Computed values

Calculations on Ni5Cu3In4 [P3m1] with SCAN yield a DOS within ~0.4 eV of E_F of 0.543 states/eV per atom.
Calculations on orthorhombic ordered Hf0.75Ti0.25TaSi [Amm2, #38] (-1% [010] uniaxial strain) with BEEF-vdW yield a DOS within ~0.4 eV of E_F of 0.509 states/eV per atom, an energy relative to the unstrained structure of 1.945 meV atom⁻¹ and an applied uniaxial stress (σ > 0 for tension) of -3.533 GPa.
Calculations on orthorhombic CrRu2ZnCd [Pmmn, #59] (using the CrRu2ZnGa cell parameters) with r2SCAN meta-GGA yield a DOS within ~0.4 eV of E_F of 0.787 states/eV per atom, a spin polarization near the Fermi level of 27.05 % and a highest spin moment of any atom of 1.488 Bohr magnetons.
With HSE06 hybrid DFT, we obtain for tetragonal BaW7O9 [P4/mmm, #123] a DOS within ~0.4 eV of E_F of 0.441 states/eV per atom.
With v2-sregTM, we obtain for monoclinic NbV7B8 [C2, #5] (+3% isotropic strain within the (001) plane) a DOS within ~0.4 eV of E_F of 0.388 states/eV per atom.
Calculations on Y5ScNi2Zn4 [C2/m] (+3% biaxial strain in the (001) plane, other dimensions held) with HSE12s yield a DOS within ~0.4 eV of E_F of 0.573 states/eV per atom, an energy relative to the unstrained structure of 17.58 meV atom⁻¹ and a direction-averaged in-plane stress σ_ip (positive for tension) of 4.150 GPa.
With HSE12, we obtain for monoclinic Rh2Pt4In7Sn [Pm, #6] (+0.8% [100] uniaxial strain) a DOS within ~0.4 eV of E_F of 0.372 states/eV per atom.
Calculations on cubic ordered Ta0.25Nb0.75Co2Al [Pm-3m, #221] with DFT (PBEsol) yield a DOS within ~0.4 eV of E_F of 0.530 states/eV per atom, a spin polarization near the Fermi level of 9.43 % and a highest spin moment of any atom of 0.992 Bohr magnetons.
Calculations on MnCu2Zn [P4/mmm] (-0.5% biaxial strain in the (001) plane) with HSE06 hybrid DFT yield a DOS within ~0.4 eV of E_F of 0.276 states/eV per atom and a highest spin moment of any atom of 4.171 Bohr magnetons.
With r2SCAN meta-GGA, we obtain for LaSbS [Pmmn] (on the lattice of LaAsS) (remark: doubtful) a DOS within ~0.4 eV of E_F of 0.081 states/eV per atom.
With DFT (PBEsol), we obtain for orthorhombic MnWCr4 [Pmma, #51] a DOS within ~0.4 eV of E_F of 1.070 states/eV per atom, a spin polarization near the Fermi level of -11.95 % and a highest spin moment of any atom of 2.557 Bohr magnetons.
Calculations on orthorhombic TaRhGa [Pnma, #62] with HSE06 hybrid DFT yield a DOS within ~0.4 eV of E_F of 0.443 states/eV per atom.
With SCAN+rVV10, we obtain for rhombohedral GeSi12C [R3m, #160] a DOS within ~0.4 eV of E_F of 0.041 states/eV per atom.
With DFT-LDA, we obtain for hexagonal niobium(IV) telluride [P63/mmc, #194] a DOS within ~0.4 eV of E_F of 0.676 states/eV per atom.
With MS-PBEl, we obtain for orthorhombic ordered Cr2FeAl0.5Ga0.5 [Pmmn, #59] (-1% isotropic strain within the (010) plane) a DOS within ~0.4 eV of E_F of 0.702 states/eV per atom.
With r2SCAN+rVV10, we obtain for Si6C5Sn [P3m1] (at 0.5 GPa) a DOS within ~0.4 eV of E_F of 0.223 states/eV per atom.
With r2SCAN meta-GGA, we obtain for monoclinic Ag3Rh3Ir6Al4 [Cm, #8] (at 2 GPa) a DOS within ~0.4 eV of E_F of 0.801 states/eV per atom.
Calculations on Mn2FeGa3 [P4/mmm] with r2SCAN meta-GGA yield a DOS within ~0.4 eV of E_F of 0.488 states/eV per atom, a spin polarization near the Fermi level of -12.75 % and a highest spin moment of any atom of 3.171 Bohr magnetons.
With r2SCAN meta-GGA, we obtain for monoclinic MoReS2Te2 [Cm, #8] (+3.6% shear, axes [001] and [010]) a DOS within ~0.4 eV of E_F of 0.236 states/eV per atom.
Calculations on orthorhombic Sc2Zn3Si [Fmmm, #69] with optB88-vdW yield a DOS within ~0.4 eV of E_F of 0.563 states/eV per atom.
With DFT (PBEsol), we obtain for Ru2Co2Al7 [C2/m] a DOS within ~0.4 eV of E_F of 0.564 states/eV per atom.
Calculations on monoclinic gold monoselenide [C2/c, #15] with DFT (PBEsol) yield a DOS within ~0.4 eV of E_F of 0.274 states/eV per atom.
With mBEEF, we obtain for Y4PtNi3 [I4/mmm] a DOS within ~0.4 eV of E_F of 0.638 states/eV per atom.
With r2SCAN meta-GGA, we obtain for cubic Ti2Ir [Fd-3m, #227] a DOS within ~0.4 eV of E_F of 1.103 states/eV per atom.
Calculations on LiNi2 [Pnma] (on the lattice of MgNi2) with HSE12s yield a DOS within ~0.4 eV of E_F of 0.266 states/eV per atom, a spin polarization near the Fermi level of -9.13 % and a highest spin moment of any atom of 1.045 Bohr magnetons.
Calculations on V2MoSe6 [P-1] (C2/m order) with r2SCAN meta-GGA yield a DOS within ~0.4 eV of E_F of 0.403 states/eV per atom.
Calculations on triclinic HfTa2AlC4 [P1, #1] with rMS-RPBEl yield a DOS within ~0.4 eV of E_F of 0.174 states/eV per atom.
With r2SCAN meta-GGA, we obtain for orthorhombic MnFe14Si [Cmmm, #65] (+1.5% [100] uniaxial strain) a DOS within ~0.4 eV of E_F of 0.686 states/eV per atom, a spin polarization near the Fermi level of -8.07 % and a highest spin moment of any atom of 2.558 Bohr magnetons.
With TM, we obtain for trigonal Mg4Hg2STe5 [P3m1, #156] (at 1 GPa) a DOS within ~0.4 eV of E_F of 0.272 states/eV per atom.
Calculations on tetragonal ordered Hf0.5Ti0.5Ag5 [I4/mmm, #139] (-1% [001] uniaxial strain) with BEEF-vdW yield a DOS within ~0.4 eV of E_F of 0.582 states/eV per atom.
With optB88-vdW, we obtain for orthorhombic ordered Zr0.5Ti2.5S4 [Cmmm, #65] a DOS within ~0.4 eV of E_F of 0.751 states/eV per atom.
With DFT (PBEsol), we obtain for LaTi7O12 [Im-3] (on the lattice of LaMn7O12) a DOS within ~0.4 eV of E_F of 0.762 states/eV per atom, a spin polarization near the Fermi level of 44.12 % and a highest spin moment of any atom of 1.014 Bohr magnetons.